DFT results

We ran r²SCAN+rVV10 on the ligand transfer O* + BF3 → O-BF2* + F*, which hands F to a top Al atom (originally bonded to 3 O) on pristine α-Al$_2$O$_3$(0001) (1.37 nm² slab cell) (remark: not checked against measurements) and found that its adsorption energy before reaction (negative if bound) is -1.79 eV.
We ran HSE06-D3(BJ)//r²SCAN+rVV10 on the reaction Si-H* + Al(acac)3 → Si-Al(acac)2* + Hacac (ligand exchange on a hydrogen-ended surface) on hydrogen-passivated Si(100)-2×1 surface with one H bonded to each dimer Si atom (A$_{cell}$ = 1.18 nm²) (remark: not checked against measurements) and found that its adsorption energy before reaction (negative if bound) is -0.85 eV, its reaction energy (from the separated reactants to the separated products) is 0.92 eV and its reaction energy (from the separated reactants to the adsorbed products, before desorption) is 1.18 eV.
We ran HSE06-D3(BJ)//r²SCAN+rVV10 on the ligand transfer F* + Si(CH3)3(NMe2) → NMe2* + SiF(CH3)3, which hands NMe2 to a top Ga atom (originally bonded to 3 F and 2 O) on F-terminated β-Ga$_2$O$_3$(010) (11.6 F/nm²) (1.37 nm² slab cell) (remark: not checked against measurements; the surface is metastable, as it has a lower form) and found that its adsorption energy before reaction (negative if bound) is -1.71 eV, its reaction energy (from the separated reactants to the separated products) is -1.53 eV and its reaction energy (from the separated reactants to the adsorbed products, before desorption) is -1.22 eV.
We ran HSE06-D3(BJ)//r²SCAN+rVV10 with a ωB97M-V cluster correction on the reaction O-SiH(NMe2)2* + tBuOH → O-SiH(NMe2)(OtBu)* + HNMe2 (co-reactant's ligand exchange; following O-H* + SiH(NMe2)3 → O-SiH(NMe2)2* + HNMe2; the grafted Si is bonded to one O of the surface) on α-cristobalite SiO$_2$(101) with a single-silanol density of 4.9 nm⁻² (A$_{cell}$ = 1.63 nm²) (remark: not checked against measurements) and found that its adsorption energy before reaction (negative if bound) is -0.88 eV, its reaction energy (from the separated reactants to the separated products) is -0.43 eV, its reaction energy (from the separated reactants to the adsorbed products, before desorption) is -0.82 eV and its desorption energy of the gaseous product is 0.39 eV.
When the reaction O-H* + InMe3 → O-InMe2* + CH4 (first ligand exchange) on AlN(10-10), with one OH on each top Al and one H on each top N (0.93 nm² cell) is calculated with ωB97M-V//r²SCAN+rVV10 (remark: not checked against measurements), the adsorption energy before reaction (negative if bound) is -0.98 eV, the reaction energy (from the separated reactants to the separated products) is -1.78 eV, the reaction energy (from the separated reactants to the adsorbed products, before desorption) is -1.94 eV and the desorption energy of the gaseous product is 0.15 eV.
We ran RPBE//r²SCAN+rVV10 on the reaction S-H* + SiH3(NiPr2) → S-SiH3* + HNiPr2 (first ligand exchange) on Ge(100)-(2×1), with one SH and one H on each dimer, and every SH on the same side of the row (1.28 nm² cell) (remark: not checked against measurements) and found that its adsorption energy before reaction (negative if bound) is 0.35 eV, its reaction energy (from the separated reactants to the separated products) is -0.22 eV, its reaction energy (from the separated reactants to the adsorbed products, before desorption) is 0.26 eV and its desorption energy of the gaseous product is -0.48 eV.
We ran HSE06-D3(BJ)//r²SCAN+rVV10 on the ligand transfer F* + SnCl4 → Cl* + SnFCl3, which hands Cl to a top Al atom (originally bonded to 6 F) on six-coordinate site of α-AlF$_3$(01-12) (1.92 nm² slab cell) (remark: not checked against measurements) and found that its adsorption energy before reaction (negative if bound) is -1.29 eV, its reaction energy (from the separated reactants to the separated products) is 0.68 eV, its reaction energy (from the separated reactants to the adsorbed products, before desorption) is -1.23 eV and its desorption energy of the gaseous product is 1.91 eV.
When the etch step SOCl2(g) → Cl (on 1 Mg) + SOCl (on 2 Mg and 1 O), with the surface's Mg-O parted (SOCl2 breaking its S-Cl bond) on bare MgO(100) slab (A$_{cell}$ = 1.41 nm²) is calculated with HSE06-D3(BJ)//r²SCAN+rVV10 (remark: not checked against measurements), the adsorption energy before reaction (negative if bound) is -0.91 eV and the reaction energy (from the separated reactants to the product) is -1.74 eV.
When the reaction O-H* + InMe2(dmp) → O-InMe2* + NMe2Pr (first ligand exchange; dmp = 3-dimethylaminopropyl) on hydroxylated bixbyite In2O3(111), with 3.4 bridging OH per nm² (1.78 nm² cell) is calculated with r²SCAN+rVV10 (remark: not checked against measurements; a bond of the adsorbed molecule has already changed), the adsorption energy before reaction (negative if bound) is -1.26 eV.
When the etch step (*N)2(*NH)Si(SH) + HF(g) → (*N)2(*NH)SiF + H2S(g) (HF replacing SH) on β-Si$_3$N$_4$(0001) with surface group densities of 6.0 nm⁻² for NH$_2$ and 6.0 nm⁻² for NH (A$_{cell}$ = 1.50 nm²) is calculated with rev-vdW-DF2//r²SCAN+rVV10 (remark: not checked against measurements), the adsorption energy before reaction (negative if bound) is -0.69 eV.
When the reaction H(g) + SiH2Cl* → SiH2* + HCl(g) (abstraction by a radical) at a surface C atom on otherwise H-terminated diamond (111) surface (neighbouring C atom carrying H, lateral cell area 0.88 nm²) is calculated with ωB97M-V//r²SCAN+rVV10 (remark: not checked against measurements), the adsorption energy before reaction (negative if bound) is 0.03 eV, the reaction energy (from the separated reactants to the separated products) is 0.14 eV, the reaction energy (from the separated reactants to the adsorbed products, before desorption) is -0.02 eV and the desorption energy of the gaseous product is 0.16 eV.
When the ligand transfer F* + CCl4 → Cl* + CFCl3, which hands Cl to a top Al atom (originally bonded to 4 F and 2 O) on amorphous AlOF (1.39 nm² cell) is calculated with r²SCAN+rVV10 (remark: not checked against measurements; one site of one small amorphous model; the starting site has a lower form), the adsorption energy before reaction (negative if bound) is -0.56 eV, the reaction energy (from the separated reactants to the separated products) is 0.07 eV and the reaction energy (from the separated reactants to the adsorbed products, before desorption) is 0.50 eV.